First-principles data

[PBEsol] AlNbO4 (space group Cmcm), on the lattice of AlVO4: modulus of rigidity (Hill average) = 44.21 GPa, Hill-averaged Young's modulus = 117.8 GPa, Poisson's ratio (Voigt–Reuss–Hill average) = 0.333, longitudinal acoustic velocity (polycrystalline average) = 6.131 km/s, speed of sound (shear waves, polycrystal) = 3.070 km/s, Debye temperature (elastic) = 463.1 K
[r2SCAN] HfRuBr6 (space group P-31m) (remark: doubtful: it includes the strain energy of another functional's geometry): E_f = -1.27 eV per atom
[LDA] BeNa2GeO4 (space group I-4): electron effective mass = 0.42 m_0
[rev-vdW-DF2] Te (space group C2/c): mean distance between the tellurium site and the 2 closest atoms = 2.889 Å
[HSE06] chalcopyrite MgSiP2 (space group I-42d), -3% uniaxial strain along [110]: cell length a = 5.627 Å, c-axis length = 10.38 Å, volumetric mass density = 2.312 g/cm3, mean NN distance = 2.308 Å, shortest center-to-vertex distance in the Si coordination polyhedron = 2.239 Å, longest Si–neighbour distance in the first coordination sphere = 2.248 Å [measured: unstrained MgSiP2 (chalcopyrite, I-42d): a = 5.72, c = 10.12 Å (298 K), density 2.29 g/cm³ (from lattice constants)]
[PBEsol] CsAsO2 (space group P3_121): electron effective mass = 0.57 m_0
[BLYP] Sr3Mg2Ag2Bi4 (space group P-3m1) (remark: doubtful: it includes the strain energy of another functional's geometry): E_f = -0.68 eV per atom
[MEAM (force field)] Co3Ni4 (space group I4/mmm): second-order elastic constant C44 = 112.0 GPa, Poisson's ratio (Voigt–Reuss–Hill average) = 0.302, longitudinal acoustic velocity (polycrystalline average) = 6.003 km/s, speed of sound (shear waves, polycrystal) = 3.200 km/s, Debye temperature (elastic) = 478.8 K